Relaxed structures from a DFT study of a Ge dangling bond (backed by three Ge) near the interface of GeO2 on Ge(001)

They can include metastable forms and reference structures, such as a clean host or a free molecule. Learned potentials proposed many of the starting structures, and made any amorphous part.

A reaction's end (Ge124H8NO63, net moment 1 μB), relaxed in r2SCAN:
196
Lattice="11.3532 0 0 0 11.3532 0 0.4811 -0.3806 28.5721" pbc="T T T"
O 4.997 4.964 0.133
H 1.745 10.055 0.294
O 5.849 0.283 0.725
O 8.684 8.209 0.781
O 3.061 3.023 0.861
H 11.101 5.405 0.958
Ge 3.017 9.491 0.968
Ge 7.197 1.278 1.287
Ge 1.904 7.304 1.264
Ge 9.799 9.512 1.308
Ge 1.899 1.806 1.443
Ge 4.303 4.104 1.521
Ge 10.139 4.362 1.521
Ge 7.482 7.201 1.677
Ge 0.176 8.386 2.672
Ge 5.773 8.592 2.739
Ge 8.662 11.227 2.675
Ge 3.009 11.291 2.693
Ge 0.16 2.847 2.831
Ge 5.934 2.782 2.768
Ge 3.01 5.701 2.791
Ge 8.739 5.621 3.037
Ge 4.524 1.291 4.143
Ge 10.093 1.308 4.12
Ge 1.534 9.9 4.134
Ge 1.589 4.269 4.218
Ge 4.471 7.09 4.193
Ge 7.26 9.882 4.19
Ge 7.246 4.182 4.287
Ge 10.215 7.057 4.288
Ge 3.043 2.756 5.538
Ge 0.136 -0.071 5.599
Ge 8.708 2.728 5.614
Ge 2.994 8.481 5.578
Ge 8.72 8.479 5.619
Ge 5.899 -0.071 5.654
Ge 0.229 5.625 5.718
Ge 5.821 5.619 5.656
Ge 1.597 1.357 6.974
Ge 4.422 4.163 7.044
Ge 10.12 4.168 7.039
Ge 7.286 7.046 7.013
Ge 4.431 9.867 7.022
Ge 7.298 1.349 7.074
Ge 1.64 7.057 7.082
Ge 10.105 9.879 7.073
Ge 3.006 -0.058 8.413
Ge 0.199 2.752 8.448
Ge 8.688 5.607 8.427
Ge 5.858 8.442 8.448
Ge 8.695 -0.072 8.508
Ge 5.863 2.763 8.466
Ge 3.029 5.595 8.488
Ge 0.181 8.445 8.477
Ge 4.414 1.339 9.857
Ge 10.146 1.343 9.897
Ge 1.596 4.165 9.899
Ge 7.284 4.203 9.857
Ge 4.471 7.011 9.893
Ge 10.096 7.006 9.873
Ge 7.258 9.85 9.906
Ge 1.621 9.866 9.856
Ge 0.217 -0.105 11.295
Ge 5.791 -0.092 11.291
Ge 3.031 2.743 11.321
Ge 8.722 2.807 11.263
Ge 5.868 5.572 11.313
Ge 11.509 5.583 11.296
Ge 8.681 8.413 11.316
Ge 3.041 8.455 11.28
Ge 7.223 1.406 12.587
Ge 1.64 1.279 12.738
Ge 1.608 7.021 12.653
Ge 7.256 6.984 12.746
Ge 10.151 9.824 12.7
Ge 4.443 4.168 12.756
Ge 10.118 4.175 12.762
Ge 4.404 9.853 12.784
Ge 8.643 -0.024 13.904
Ge 11.576 2.695 14.11
Ge 2.98 5.61 14.106
Ge 0.247 8.39 14.146
Ge 5.874 2.728 14.162
Ge 8.692 5.606 14.187
Ge 5.799 8.38 14.164
Ge 3.007 -0.102 14.289
Ge 7.337 9.865 15.329
Ge 10.07 1.252 15.401
Ge 1.642 4.121 15.514
Ge 7.28 4.161 15.599
Ge 4.293 7.024 15.634
Ge 10.201 6.958 15.587
Ge 4.546 1.266 15.669
Ge 1.574 9.786 15.741
Ge 9.181 8.935 16.591
Ge 10.897 10.76 16.739
Ge 8.955 2.869 16.844
Ge 3.353 3.031 16.933
Ge 11.367 5.253 16.925
Ge 5.649 5.45 16.904
Ge 6.047 11.12 16.922
Ge 2.972 8.407 17.288
O 10.13 4.066 17.365
O 4.483 4.267 17.555
H 6.931 0.617 17.831
O 6.423 6.394 18.201
O 8.415 8.804 18.198
H 0.604 5.627 18.263
O 10.782 0.148 18.363
O 8.459 2.127 18.385
O 2.553 2.425 18.391
Ge 4.733 9.701 18.409
O 2.102 7.442 18.573
O 3.99 11.06 19.268
O 10.697 7.483 19.365
O 6.683 3.819 19.602
Ge 9.2 8.367 19.695
O 5.517 8.698 19.659
O 1.101 9.749 19.698
Ge 6.362 7.169 19.773
Ge 0.979 8.008 19.806
Ge 8.198 2.962 19.894
Ge 11.051 10.78 19.923
Ge 2.584 2.91 20.069
O 9.561 3.994 20.221
O 1.069 3.695 20.394
O 3.811 4.116 20.355
O 7.966 7.423 20.472
O 9.706 9.821 20.54
Ge 5.476 4.354 20.773
Ge 3.945 0.187 20.934
O 5.623 6.088 20.949
O 11.433 0.735 20.971
O 2.799 1.49 21.059
O 8 1.873 21.25
Ge 10.938 3.879 21.285
O 5.553 0.685 21.396
O 1.321 7.58 21.467
O 3.456 10.16 21.88
O 10.929 5.44 22.017
Ge 6.532 1.87 22.221
O 5.862 3.498 22.255
O 10.673 2.765 22.593
O 5.654 8.377 22.619
Ge 11.179 1.099 22.66
Ge 0.485 6.707 22.747
Ge 4.371 9.455 23.181
O 9.97 0.032 23.259
O 3.306 2.882 23.498
O 10.515 7.543 23.579
O 1.235 0.975 23.691
O 7.719 6.454 23.674
Ge 6.135 7.198 23.846
O 6.883 1.468 23.869
H 3.922 3.49 23.925
O 1.747 6.191 23.851
O 4.716 6.133 24.056
O 4.963 10.784 24.134
O 3.219 8.585 24.173
Ge 2.047 2.273 24.538
Ge 9.278 6.705 24.528
Ge 3.19 6.884 24.577
O 7.906 10.318 24.629
Ge 6.488 -0.005 24.75
O 0.925 3.571 24.833
Ge 9.467 -0.246 24.919
O 9.963 5.163 24.983
O 6.127 8.258 25.252
O 10.541 9.896 25.556
H 9.381 1.004 25.764
Ge 11.141 4.278 25.923
O 2.777 1.677 25.996
O 8.898 7.608 25.981
O 3.054 6.666 26.317
O 6.212 0.404 26.408
Ge 7.313 8.079 26.539
O 1.765 10.366 26.539
O 10.319 2.975 26.767
O 0.534 7.843 26.817
Ge 11.595 9.559 26.88
Ge 2.587 0.425 27.181
O 0.685 5.152 27.152
H 4.092 8.86 27.21
O 6.523 6.699 27.317
Ge 1.639 6.609 27.404
O 7.261 9.513 27.498
O 8.111 4.351 27.678
Ge 5.793 10.646 27.728
O 4.098 0.036 27.917
N 4.7 8.966 28.027
H 5.247 8.102 28.073
Ge 9.316 3.174 28.208
O 10.87 9.961 28.428
O 1.572 0.989 28.508
O 8.519 1.616 28.466
Ge 7 5.462 28.474

A reaction's end (Ge124H8NO63, net moment 1 μB), relaxed in r2SCAN:
196
Lattice="11.3532 0 0 0 11.3532 0 0.4811 -0.3806 28.5721" pbc="T T T"
O 4.915 5.076 0.163
O 5.851 0.585 0.613
O 3.172 2.903 0.777
O 8.556 8.252 0.773
H 11.108 5.451 1
Ge 9.743 9.482 1.325
Ge 7.251 1.395 1.382
Ge 1.97 1.744 1.433
Ge 1.818 7.293 1.354
Ge 4.259 4.111 1.517
Ge 10.158 4.379 1.531
Ge 3.631 9.008 1.581
Ge 7.471 7.128 1.689
Ge 3.048 11.235 2.631
Ge 0.113 8.396 2.729
Ge 8.608 11.193 2.691
Ge 0.162 2.781 2.761
Ge 5.906 2.846 2.821
Ge 2.887 5.609 2.834
Ge 5.716 8.373 2.808
Ge 8.74 5.605 3.05
Ge 4.47 1.291 4.137
Ge 10.076 1.274 4.106
Ge 1.528 9.908 4.125
Ge 7.162 9.856 4.176
Ge 1.518 4.176 4.258
Ge 7.247 4.19 4.334
Ge 4.388 6.933 4.277
Ge 10.17 7.054 4.332
Ge 5.836 -0.071 5.643
Ge 3.014 2.723 5.562
Ge 8.703 2.703 5.606
Ge 2.953 8.448 5.575
Ge 8.637 8.473 5.607
Ge 0.124 11.27 5.597
Ge 0.186 5.597 5.725
Ge 5.803 5.573 5.725
Ge 1.566 1.336 6.996
Ge 7.25 7.039 7.047
Ge 4.392 9.845 7.016
Ge 10.063 9.862 7.049
Ge 7.276 1.322 7.056
Ge 4.385 4.121 7.078
Ge 10.086 4.147 7.054
Ge 1.606 7.03 7.084
Ge 2.971 -0.086 8.414
Ge 8.658 5.594 8.431
Ge 8.675 -0.081 8.494
Ge 0.175 2.744 8.453
Ge 5.844 2.73 8.464
Ge 3.008 5.59 8.492
Ge 0.142 8.431 8.455
Ge 5.82 8.439 8.456
Ge 4.392 1.312 9.849
Ge 1.584 9.844 9.849
Ge 10.12 1.333 9.893
Ge 1.574 4.16 9.897
Ge 7.255 4.187 9.853
Ge 4.439 7.008 9.899
Ge 10.074 6.994 9.866
Ge 7.234 9.848 9.896
Ge 0.192 -0.112 11.283
Ge 5.772 -0.099 11.287
Ge 3.015 2.734 11.3
Ge 8.702 2.805 11.255
Ge 5.844 5.565 11.304
Ge 11.492 5.583 11.287
Ge 8.658 8.407 11.295
Ge 3.014 8.454 11.278
Ge 7.198 1.408 12.575
Ge 1.586 7.019 12.648
Ge 1.627 1.273 12.717
Ge 4.417 4.164 12.74
Ge 10.101 4.176 12.748
Ge 7.236 6.987 12.727
Ge 10.123 9.819 12.683
Ge 4.382 9.851 12.778
Ge 8.617 -0.027 13.881
Ge 5.848 2.733 14.145
Ge 11.574 2.701 14.08
Ge 2.963 5.61 14.091
Ge 5.785 8.383 14.149
Ge 11.578 8.394 14.128
Ge 8.679 5.619 14.162
Ge 2.994 -0.096 14.276
Ge 10.068 1.251 15.349
Ge 7.313 9.874 15.319
Ge 1.629 4.125 15.501
Ge 7.257 4.179 15.56
Ge 4.282 7.025 15.613
Ge 10.182 6.97 15.57
Ge 4.526 1.274 15.661
Ge 1.559 9.787 15.717
Ge 9.164 8.949 16.569
Ge 10.886 10.768 16.703
Ge 8.951 2.885 16.752
Ge 6.026 -0.222 16.916
Ge 3.343 3.044 16.921
Ge 11.354 5.268 16.897
Ge 5.641 5.463 16.889
O 10.103 4.087 17.314
Ge 2.959 8.406 17.258
O 4.484 4.27 17.544
H 6.91 0.621 17.832
H 0.576 5.618 18.25
O 6.396 6.423 18.192
O 8.402 8.829 18.184
O 10.788 0.163 18.329
O 8.465 2.15 18.299
O 2.548 2.451 18.394
Ge 4.705 9.709 18.394
O 2.093 7.427 18.543
O 10.68 7.485 19.343
O 3.935 11.043 19.279
O 6.731 3.879 19.546
Ge 9.197 8.392 19.672
O 5.495 8.721 19.655
O 1.106 9.738 19.66
Ge 8.251 3.011 19.789
Ge 6.361 7.205 19.757
Ge 0.968 7.999 19.766
Ge 11.067 10.784 19.876
Ge 2.62 2.949 20.062
O 9.619 4.019 20.163
O 3.848 4.16 20.324
O 1.125 3.747 20.448
O 7.963 7.462 20.463
O 9.722 9.841 20.516
Ge 5.518 4.386 20.723
Ge 3.968 0.208 20.929
O 11.484 0.734 20.922
O 5.666 6.112 20.958
O 2.873 1.552 21.078
O 8.056 1.873 21.101
Ge 10.956 3.89 21.277
O 5.607 0.649 21.355
O 1.302 7.57 21.431
O 3.492 10.242 21.964
Ge 6.606 1.876 22.078
O 10.905 5.422 22.072
O 5.907 3.483 22.177
Ge 11.198 1.085 22.603
O 10.667 2.744 22.555
O 5.688 8.413 22.589
Ge 0.479 6.719 22.728
O 9.998 0.007 23.218
Ge 4.44 9.499 23.218
O 1.257 0.924 23.624
O 3.38 2.807 23.603
O 10.521 7.57 23.573
O 7.077 1.47 23.695
O 7.741 6.451 23.685
O 1.755 6.22 23.822
Ge 6.142 7.179 23.775
H 3.893 3.5 24.037
O 4.712 6.136 23.994
O 3.271 8.617 24.179
O 5.089 10.799 24.204
Ge 2.062 2.168 24.545
Ge 9.297 6.743 24.54
Ge 6.636 0.088 24.646
Ge 3.2 6.907 24.554
O 7.998 10.335 24.739
O 0.925 3.456 24.837
Ge 9.596 -0.239 24.908
O 9.989 5.218 25.041
O 6.092 8.238 25.187
O 10.745 9.951 25.505
H 9.543 1.024 25.738
O 2.77 1.387 25.938
Ge 11.154 4.233 25.906
O 8.878 7.748 25.941
O 6.494 0.767 26.264
O 3.031 6.63 26.28
Ge 7.247 8.082 26.474
O 10.268 2.963 26.732
O 11.749 7.663 26.772
O 1.901 9.967 26.787
Ge 11.589 9.391 26.903
Ge 2.678 0.145 27.136
O 0.756 5.013 27.141
O 6.584 6.663 27.257
Ge 1.617 6.532 27.397
O 6.89 9.495 27.486
O 4.281 10.902 27.544
Ge 6.027 -0.277 27.559
H 3.778 8.808 27.62
O 8.003 4.237 27.692
H 4.474 7.345 27.962
H 5.387 8.703 27.959
Ge 9.338 3.204 28.216
N 4.466 8.336 28.207
O 10.801 9.863 28.394
O 1.765 0.767 28.483
Ge 6.987 5.442 28.47
O 8.66 1.606 28.559

A reaction's end (Ge124H8NO63, net moment 1 μB), relaxed in r2SCAN:
196
Lattice="11.3532 0 0 0 11.3532 0 0.4811 -0.3806 28.5721" pbc="T T T"
O 1.072 1.362 -0.002
O 5.099 4.798 0.051
H 4.593 7.13 0.467
O 5.872 0.224 0.745
O 8.687 8.205 0.791
O 3.014 3.067 0.858
H 11.134 5.366 0.964
Ge 4.02 8.465 0.988
Ge 7.16 1.301 1.288
Ge 1.831 7.351 1.255
Ge 9.769 9.534 1.308
Ge 1.938 1.792 1.484
Ge 4.303 4.111 1.484
Ge 10.175 4.322 1.533
Ge 7.497 7.14 1.627
Ge 3.139 11.297 2.634
Ge 2.94 5.687 2.74
Ge 0.186 8.499 2.679
Ge 8.641 11.267 2.654
Ge 5.892 2.797 2.79
Ge 5.786 8.471 2.771
Ge 0.169 2.817 2.863
Ge 8.757 5.612 3.013
Ge 10.079 1.305 4.137
Ge 1.604 9.975 4.097
Ge 4.439 1.358 4.175
Ge 1.567 4.279 4.23
Ge 4.397 7.032 4.211
Ge 10.207 7.1 4.249
Ge 7.191 9.968 4.153
Ge 7.248 4.191 4.274
Ge 0.146 -0.061 5.591
Ge 8.691 2.74 5.615
Ge 3.016 2.82 5.588
Ge 5.808 5.616 5.649
Ge 2.972 8.502 5.571
Ge 8.657 8.508 5.556
Ge 5.832 -0.011 5.65
Ge 0.199 5.668 5.7
Ge 1.577 1.381 6.981
Ge 10.106 4.189 7.027
Ge 7.263 7.066 6.994
Ge 4.413 9.882 7.019
Ge 10.072 9.889 7.032
Ge 7.279 1.361 7.072
Ge 4.41 4.198 7.074
Ge 1.62 7.078 7.075
Ge 2.985 -0.045 8.409
Ge 0.177 2.775 8.447
Ge 8.667 5.627 8.409
Ge 5.843 8.459 8.44
Ge 8.68 -0.059 8.493
Ge 5.846 2.777 8.47
Ge 3.01 5.632 8.498
Ge 0.143 8.461 8.456
Ge 1.591 9.88 9.842
Ge 4.397 1.349 9.855
Ge 10.127 1.357 9.889
Ge 1.582 4.183 9.896
Ge 7.271 4.22 9.851
Ge 4.455 7.038 9.898
Ge 10.077 7.017 9.864
Ge 7.247 9.863 9.898
Ge 0.198 -0.089 11.288
Ge 5.777 -0.081 11.284
Ge 3.016 2.757 11.316
Ge 8.704 2.822 11.257
Ge 5.851 5.586 11.309
Ge 11.491 5.597 11.291
Ge 8.666 8.423 11.309
Ge 3.016 8.477 11.274
Ge 7.207 1.418 12.582
Ge 1.594 7.031 12.648
Ge 1.625 1.291 12.732
Ge 7.242 6.995 12.742
Ge 10.136 9.836 12.694
Ge 4.43 4.179 12.753
Ge 10.104 4.185 12.757
Ge 4.386 9.868 12.78
Ge 8.628 -0.013 13.897
Ge 11.564 2.707 14.105
Ge 2.967 5.62 14.103
Ge 11.587 8.4 14.139
Ge 5.859 2.737 14.161
Ge 8.676 5.614 14.183
Ge 5.783 8.391 14.157
Ge 2.994 -0.087 14.285
Ge 7.324 9.874 15.322
Ge 10.059 1.26 15.393
Ge 1.633 4.128 15.514
Ge 7.268 4.165 15.599
Ge 4.286 7.03 15.633
Ge 10.19 6.965 15.579
Ge 4.534 1.273 15.672
Ge 1.566 9.793 15.732
Ge 9.168 8.94 16.581
Ge 10.886 10.763 16.724
Ge 8.947 2.873 16.841
Ge 3.343 3.038 16.939
Ge 11.356 5.263 16.92
Ge 5.639 5.454 16.906
Ge 6.038 11.125 16.921
Ge 2.966 8.418 17.281
O 10.116 4.079 17.358
O 4.47 4.275 17.561
H 6.923 0.623 17.828
O 6.419 6.383 18.209
O 8.407 8.803 18.191
O 10.778 0.146 18.349
H 0.588 5.638 18.26
O 8.467 2.124 18.384
O 2.548 2.432 18.4
Ge 4.733 9.696 18.412
O 2.09 7.453 18.563
O 3.998 11.057 19.273
O 10.693 7.49 19.369
O 6.698 3.806 19.618
Ge 9.192 8.369 19.689
O 5.503 8.681 19.662
O 1.095 9.757 19.714
Ge 6.357 7.156 19.782
Ge 0.976 8.015 19.804
Ge 8.216 2.952 19.898
Ge 11.038 10.785 19.912
Ge 2.595 2.899 20.083
O 9.578 3.988 20.218
O 1.092 3.701 20.426
O 3.835 4.087 20.383
O 7.964 7.422 20.471
O 9.692 9.828 20.53
Ge 5.5 4.332 20.799
Ge 3.962 0.182 20.941
O 11.4 0.754 20.95
O 5.637 6.069 20.964
O 2.8 1.471 21.065
O 8.029 1.858 21.251
Ge 10.948 3.883 21.294
O 5.572 0.689 21.388
O 1.339 7.569 21.456
O 3.489 10.145 21.881
O 10.934 5.441 22.032
Ge 6.567 1.845 22.234
O 5.899 3.475 22.28
Ge 11.159 1.1 22.643
O 10.673 2.772 22.603
O 5.693 8.347 22.618
Ge 0.515 6.701 22.745
Ge 4.413 9.433 23.171
O 9.945 0.045 23.256
O 3.351 2.787 23.558
O 10.566 7.545 23.598
O 1.221 0.946 23.658
O 7.766 6.456 23.714
O 1.79 6.174 23.832
O 6.95 1.41 23.87
Ge 6.177 7.19 23.868
H 3.941 3.411 23.998
O 4.758 6.125 24.08
O 5.031 10.762 24.103
O 3.254 8.575 24.168
Ge 2.033 2.215 24.544
Ge 9.33 6.723 24.559
Ge 3.222 6.873 24.572
O 7.987 10.279 24.718
Ge 6.548 -0.058 24.761
O 0.951 3.551 24.824
Ge 9.539 -0.241 24.941
O 10 5.18 25.035
O 6.161 8.284 25.253
O 10.781 10.019 25.51
H 9.43 1.001 25.792
Ge 11.175 4.248 25.934
O 2.682 1.548 26.005
O 8.967 7.719 25.959
O 3.07 6.656 26.313
O 6.229 0.343 26.413
Ge 7.35 8.062 26.541
O 10.373 2.928 26.774
O 0.497 7.779 26.806
Ge 11.638 9.505 26.915
O 1.927 10.156 26.872
O 6.636 6.546 27.107
O 0.745 5.099 27.16
H 4.85 8.273 27.177
Ge 2.596 0.391 27.284
Ge 1.652 6.585 27.391
H 3.64 9.296 27.577
O 7.194 9.408 27.606
O 8.232 4.359 27.671
Ge 5.76 10.63 27.746
N 4.586 9.007 27.838
O 4.142 0.152 28.005
Ge 9.367 3.133 28.216
Ge 7.029 5.418 28.391
O 10.803 9.939 28.392
O 8.494 1.614 28.459

A reaction's end (Ge124H8NO63, net moment 1 μB), relaxed in r2SCAN:
196
Lattice="11.3532 0 0 0 11.3532 0 0.4811 -0.3806 28.5721" pbc="T T T"
O 4.914 5.078 0.164
O 5.85 0.586 0.614
O 3.172 2.904 0.778
O 8.555 8.253 0.774
H 11.108 5.453 1.002
Ge 9.742 9.483 1.326
Ge 7.25 1.396 1.382
Ge 1.969 1.746 1.432
Ge 1.816 7.294 1.355
Ge 4.258 4.112 1.518
Ge 10.157 4.381 1.531
Ge 3.629 9.009 1.581
Ge 7.47 7.129 1.689
Ge 3.045 11.237 2.631
Ge 0.112 8.397 2.731
Ge 8.607 11.195 2.691
Ge 0.161 2.783 2.762
Ge 5.905 2.848 2.821
Ge 2.886 5.61 2.834
Ge 5.714 8.375 2.808
Ge 8.739 5.607 3.05
Ge 4.468 1.293 4.137
Ge 10.074 1.276 4.106
Ge 1.526 9.91 4.125
Ge 7.161 9.858 4.176
Ge 1.517 4.178 4.258
Ge 7.245 4.192 4.335
Ge 4.387 6.935 4.277
Ge 10.168 7.056 4.333
Ge 5.834 -0.069 5.643
Ge 3.012 2.725 5.562
Ge 8.702 2.705 5.607
Ge 2.951 8.45 5.576
Ge 8.635 8.474 5.607
Ge 0.123 11.272 5.598
Ge 0.184 5.599 5.726
Ge 5.801 5.575 5.725
Ge 1.565 1.338 6.996
Ge 7.248 7.041 7.047
Ge 4.39 9.847 7.017
Ge 10.061 9.864 7.049
Ge 7.274 1.324 7.056
Ge 4.384 4.123 7.078
Ge 10.084 4.149 7.055
Ge 1.605 7.032 7.084
Ge 2.97 -0.084 8.414
Ge 8.656 5.596 8.431
Ge 8.673 -0.08 8.495
Ge 0.174 2.746 8.454
Ge 5.842 2.732 8.464
Ge 3.006 5.592 8.492
Ge 5.819 8.44 8.456
Ge 11.494 8.433 8.455
Ge 4.39 1.314 9.85
Ge 1.582 9.846 9.849
Ge 10.118 1.335 9.893
Ge 1.572 4.162 9.897
Ge 7.253 4.189 9.854
Ge 4.438 7.009 9.9
Ge 10.073 6.995 9.866
Ge 7.233 9.85 9.897
Ge 0.19 -0.111 11.284
Ge 5.77 -0.098 11.287
Ge 3.014 2.736 11.3
Ge 8.7 2.807 11.255
Ge 5.842 5.567 11.304
Ge 11.491 5.585 11.288
Ge 8.656 8.409 11.295
Ge 3.012 8.455 11.278
Ge 7.196 1.41 12.575
Ge 1.584 7.02 12.649
Ge 1.626 1.274 12.717
Ge 4.415 4.165 12.74
Ge 10.1 4.178 12.748
Ge 7.234 6.988 12.727
Ge 10.122 9.82 12.683
Ge 4.38 9.852 12.778
Ge 8.616 -0.025 13.881
Ge 5.847 2.734 14.145
Ge 11.572 2.703 14.08
Ge 2.961 5.612 14.091
Ge 5.783 8.385 14.149
Ge 11.577 8.396 14.128
Ge 8.677 5.621 14.162
Ge 2.993 -0.095 14.276
Ge 10.066 1.252 15.349
Ge 7.312 9.875 15.319
Ge 1.628 4.127 15.501
Ge 7.256 4.18 15.56
Ge 4.281 7.026 15.614
Ge 10.181 6.971 15.571
Ge 4.525 1.275 15.661
Ge 1.558 9.789 15.717
Ge 9.163 8.95 16.569
Ge 10.884 10.77 16.703
Ge 8.949 2.887 16.752
Ge 6.025 -0.22 16.916
Ge 3.341 3.046 16.921
Ge 11.353 5.269 16.897
Ge 5.639 5.464 16.889
O 10.101 4.089 17.313
Ge 2.958 8.408 17.258
O 4.483 4.271 17.544
H 6.908 0.622 17.832
H 0.574 5.619 18.25
O 6.395 6.423 18.192
O 8.401 8.83 18.184
O 10.786 0.165 18.328
O 8.464 2.15 18.298
O 2.546 2.452 18.395
Ge 4.704 9.71 18.394
O 2.092 7.429 18.543
O 10.678 7.487 19.342
O 3.934 11.044 19.279
O 6.731 3.881 19.546
Ge 9.196 8.394 19.671
O 5.494 8.721 19.656
O 1.105 9.741 19.661
Ge 8.251 3.012 19.789
Ge 6.36 7.206 19.758
Ge 0.967 8.002 19.766
Ge 11.066 10.787 19.876
Ge 2.62 2.95 20.063
O 9.62 4.019 20.162
O 3.849 4.16 20.324
O 1.125 3.749 20.45
O 7.962 7.464 20.463
O 9.72 9.843 20.515
Ge 5.519 4.387 20.723
Ge 3.968 0.209 20.93
O 11.481 0.737 20.921
O 5.666 6.113 20.959
O 2.873 1.552 21.078
O 8.056 1.874 21.101
Ge 10.956 3.892 21.277
O 5.607 0.65 21.355
O 1.3 7.573 21.431
O 3.492 10.243 21.965
Ge 6.607 1.877 22.079
O 10.904 5.425 22.071
O 5.908 3.484 22.178
Ge 11.197 1.087 22.602
O 10.666 2.746 22.556
O 5.687 8.414 22.589
Ge 0.478 6.721 22.727
O 9.998 0.008 23.218
Ge 4.439 9.501 23.218
O 1.256 0.926 23.622
O 3.378 2.811 23.602
O 10.519 7.572 23.573
O 7.078 1.471 23.695
O 7.74 6.452 23.684
O 1.754 6.221 23.821
Ge 6.141 7.18 23.774
H 3.891 3.502 24.036
O 4.711 6.137 23.994
O 3.27 8.619 24.18
O 5.089 10.799 24.204
Ge 2.061 2.169 24.544
Ge 9.296 6.744 24.54
Ge 6.637 0.089 24.646
Ge 3.199 6.907 24.553
O 7.999 10.335 24.74
O 0.924 3.456 24.837
Ge 9.597 -0.238 24.908
O 9.988 5.219 25.039
O 6.091 8.239 25.187
O 10.748 9.954 25.505
H 9.543 1.025 25.737
O 2.77 1.387 25.936
Ge 11.152 4.234 25.905
O 8.876 7.748 25.942
O 6.495 0.768 26.265
O 3.03 6.63 26.279
Ge 7.246 8.083 26.475
O 10.265 2.965 26.731
O 11.748 7.664 26.771
O 1.902 9.968 26.79
Ge 11.589 9.392 26.903
Ge 2.677 0.147 27.136
O 0.753 5.014 27.141
O 6.581 6.666 27.258
Ge 1.616 6.532 27.397
O 6.888 9.497 27.485
O 4.281 10.906 27.546
Ge 6.027 -0.275 27.559
H 3.773 8.809 27.619
O 8.002 4.24 27.692
H 4.472 7.348 27.961
H 5.382 8.706 27.958
Ge 9.337 3.206 28.216
N 4.462 8.338 28.206
O 10.801 9.863 28.395
O 1.763 0.771 28.482
Ge 6.986 5.444 28.47
O 8.658 1.608 28.56
